crystal & system & method & remark & result \\
\hline
cubic La$_{2}$O$_{3}$ & substitutional As impurity at the La site, substitutional site 8a, coordination number 6 with O ligands, mean bond length at the site 2.45 Å & r2SCAN meta-GGA & - & Q$_{Bader}$(As), q = +2 2.76 e; Q$_{Bader}$(As), q = 0 1.73 e \\
clean AlN (10$\bar{1}$0) & neutral As atom on N's site, 1.23 nm² supercell & r2SCAN+rVV10 & includes a rearrangement of the surface & QTAIM charge of the As atom in the third atomic layer -2.30 e \\